Calculated properties

According to r²SCAN, Ca2ZnNAs (P21/m) has an enthalpy of formation of -1.06 eV per atom.
At the LDA level, ZrHfSSe3 (Cm, No. 8) (remark: doubtful: it includes the strain energy of another functional's geometry) shows an enthalpy of formation of -1.42 eV per atom.
According to HSE, Ni4PtPd3Fe4Co4 (C2/m, No. 12) (remark: doubtful: it includes the strain energy of another functional's geometry) has an enthalpy of formation of -0.24 eV per atom.
According to HSE, Zn2Ir3Y3Mg (Amm2, No. 38) (remark: doubtful: it includes the strain energy of another functional's geometry) has an enthalpy of formation of -0.74 eV per atom.